Task: estimate the r2SCAN+rVV10 result for an R-type MoS2 homobilayer switching from AbA BcB to AbA CaC stacking by interlayer sliding (at 2 GPa vertical pressure, sites listed from the bottom up, capitals for anions) (remark: not checked against measurements).
Answer: C11 (2D, monolayer) 144.5 N/m and C12 (2D, monolayer) 36.0 N/m

Task: estimate the LDA result for a 180°-twisted (antiparallel) SnS2 bilayer whose stacking slides from AbC AcB to AbC BaC (ε_biaxial = +4%, registry given bottom first, anions in caps) (remark: not checked against measurements).
Answer: C11 (2D, monolayer) 54.3 N/m and C12 (2D, monolayer) 10.2 N/m